First-principles data

| Formula | Symmetry | Case | Functional | Remark | Result |
|---|---|---|---|---|---|
| Sb1 Sc1 Se2 Te1 | - | neutral vacant Te site (Va<sub>Te</sub>) (next to 3 Sb) in a sheet, 30-site supercell, all Δμ = 0 relative to the elemental phases | PBEsol | - | formation energy 1.38 eV |
| Al4 Cd1 S1 Sb4 | R3m | - | PBEsol | doubtful: it relaxed to a cell whose proportions differ from the given one's by over 8% | mean electron effective mass 0.12 m_e |
| Hf3 P18 W2 Zr13 | P1 | middle one of the dopant pairs | PET-OMat-S (machine-learned potential) | - | interaction energy of the pair (negative for attraction) -0.182 eV |
| As1 Cu1 Ge1 Te1 | R3m | - | MS0 | - | density of states within about 0.4 eV of the Fermi level 0.278 states/eV per atom |